Calculated properties

a TiS contact on GaN(000-1) was studied in r2SCAN, where its interfacial energy γ equals -0.05 J/m². Al0.4375Ga0.5625N/AlN on Al0.625Ga0.375N(0001) was studied in HSE06 with spin–orbit coupling (remark: this method failed a lab check: barrier for holes), where its valence band offset ΔEv (positive if lower in the second layer) equals 0.334 eV. the Hg0.125Zn0.875Se0.0625Te0.9375/Hg0.625Zn0.375S0.1875Te0.8125 interface grown on ZnTe(001) was studied in HSE06 with spin–orbit coupling, where its conduction band offset ΔEc (positive if lower in the first layer) equals -1.006 eV, its valence band offset ΔEv (positive if lower in the second layer) equals -0.164 eV, its computed bandgap of the first layer equals 1.538 eV and its computed bandgap of the second layer equals 0.368 eV. monoclinic V2O5(001) deposited on monoclinic SrSiO3(10-1) was studied in r2SCAN+rVV10, where its work per unit area to separate the interface into two free surfaces equals 0.37 J/m², its d_min (film–substrate) equals 2.63 Å and its interfacial dipole energy equals 0.51 eV. Within r2SCAN+rVV10, cubic SiGe(110) deposited on hexagonal Si3N4(10-10) is found to have a work per unit area to separate the interface into two free surfaces of 2.37 J/m², a d_min (film–substrate) of 1.74 Å and an interfacial dipole energy of -0.70 eV. R-3c InBO3(10-14) on Fm-3m YN(100) was studied in r2SCAN+rVV10 with HSE06 band edges, where its valence band offset ΔEv (positive if lower in the substrate) equals -3.38 eV and its conduction band offset ΔEc (positive if lower in the substrate) equals 0.32 eV. WTeSe on HfNBr was studied in r2SCAN+rVV10, where its interfacial binding energy (Eb) equals 15.63 meV Å⁻², its interlayer distance equals 3.532 Å and its interface dipole potential step equals 0.088 eV. a Pt2Si contact on Si(111), with Ga segregation was studied in r2SCAN, where its interfacial energy γ equals 0.49 J/m². Within r2SCAN+rVV10 with HSE06 band edges, the matlockite-structured BiOCl(001)/Ni(001) interface is found to have an electron Schottky barrier of -0.08 eV. Cr on ZnSe(001) was studied in r2SCAN, where its interfacial energy γ equals 1.85 J/m². VIr on H-terminated diamond(110) was studied in r2SCAN with HSE06 band edges (remark: this method failed its lab check), where its electron Schottky barrier equals 4.89 eV and its hole Schottky barrier equals 0.41 eV. a crystalline Ti3Nb/HfO2 stack, interfacial oxygen 4.5 nm⁻² was studied in r2SCAN (remark: a learned potential made the glass), where its electrode work function (WF) after interface cleavage equals 4.169 eV and its unrelaxed Wad equals 3.775 J/m².